1. MgO (magnesium monoxide) (Fm-3m), Mn replacing Mg (Mn_Mg), q = +2, S = 3/2, without phonon–carrier scattering, n_def = 1×10²⁰ cm⁻³: PBEsol (partly with r2SCAN force constants) + T-matrix and Boltzmann transport (remark: the same calculation in r2SCAN missed its lab check on dopants that give free carriers; the defect's scattering is probably a little low; leaves out scattering by the defect's spin or reorientation) lattice thermal conductivity at 300 K (with only the defect's force-constant change) 45.9 W/(m K)
2. amorphous In-Ga-Zn oxide (In:Ga:Zn = 2:1:1), O atom (bonded to 1 In, 1 Ga and 1 Zn; 2.60 Å from the defect) at interstitial H (charge +1; as a hydroxyl; nearest metals Ga at 2.4 Å, In at 2.7 Å, In at 2.8 Å, Ga at 2.9 Å and Zn at 3.0 Å): DFT (r2SCAN) (remark: not checked against measurements; a learned potential made the glass; without the cell's charged background, about 0.2 eV higher per unit of positive charge; with the core hole its sign may differ) initial-state O 1s binding-energy shift (relative to its element's mean in the defect-free film) 0.15 eV, initial-state O 1s binding-energy shift (relative to the same atom without the defect) -0.05 eV